We ran DFT (PBEsol) on tetragonal La₂NBi (P4/nmm) and found that its volume per atom is 26.8 Å^3/atom. When orthorhombic Fr₉Bi₂Sb (Immm) is calculated with HSE06 hybrid DFT, the formation energy per atom is -0.29 eV atom⁻¹. We ran SG4 on trigonal Mg₃LaAl₈ (P3m1) and found that its DOS near E_F (about ±0.4 eV) is 0.416 states/eV per atom, its VRH shear modulus G is 35.09 GPa, its Hill-averaged Young's modulus is 89.58 GPa, its elastic tensor component C11 is 110.2 GPa, its elastic tensor component C12 is 42.72 GPa and its elastic tensor component C13 is 42.44 GPa. When Cd at the Sn position in tetragonal PtPd₉Sn₂ (P4/mmm) (1 in 4) is calculated with OFR2, the DOS near E_F (about ±0.4 eV) is 0.974 states/eV per atom. We ran rev-vdW-DF2 on a sheet of Sc2BiSbTe6 (Pm) (2 layers) (remark: doubtful) and found that its E_vac − E_CBM is 5.79 eV. We ran LAK on Bi at the Ru position in tetragonal RuSn₂ (I4/mcm) (1 in 8) (remark: doubtful: it includes the strain energy of another functional's geometry) and found that its substitution energy E_sub is 2.61 eV. We ran DFT-LDA on the neutral As vacancy in orthorhombic GaAlNAs (P222₁) (32-atom cell, from the pure elements) (remark: doubtful: it includes the strain energy of another functional's geometry) and found that its defect formation enthalpy ΔH_f is 0.17 eV. We ran PET-OMat-S (machine-learned potential) on tetragonal Hf₃Mn₂Ag (P4/mmm) and found that its incompressibility is 125 GPa. We ran DFT (PBEsol) on monoclinic TaTe₂Br₂(010) (C2/m) (12.5 Å film) and found that its DOS near E_F (about ±0.2 eV) is 0.380 states/eV per atom. When a free-standing 2D crystal of monoclinic ZrVTe₄ (P2/m) (2 layers) is calculated with TM, the calculated E_g is 0.00 eV. We ran DFT-LDA on a thin (101)-oriented layer of Mg₂Pt₄Pd₂B (about 9 Å thick ({111} on the underlying cubic axes), with Hg for the outermost Mg) (remark: doubtful) and found that its DOS near E_F (about ±0.2 eV) is 0.586 states/eV per atom. When the (001) surface of MgTi4N5 (Immm) (14.9 Å film) is calculated with HSE06 hybrid DFT, the calculated E_g is 0.00 eV. When Cd at the Pd position (site 3 of 5) in tetragonal MnPd₁₄Au (P4/mmm) (1 in 28) is calculated with HSE12s, the DOS near E_F (about ±0.4 eV) is 0.447 states/eV per atom, the spin polarization around the Fermi energy is -57.98 % and the largest local magnetic moment (spin contribution) is 4.580 μ_B. When the (110) surface of Ti5Pt4Pd (P4/mmm) (7.9 Å film) is calculated with PET-OMat-S (machine-learned potential), the surface energy γ is 1.94 J/m^2. We ran r2SCAN+rVV10 on tetragonal Ru₄FeIr₄ (I4/mmm) and found that its magnetic moment per atom is 0.21 μB per atom. We ran HSE06 hybrid DFT on trigonal RbKCd₂As₂(112̄0) (P3̄m1) (6.8 Å film) and found that its ionization potential (IP) is 4.19 eV.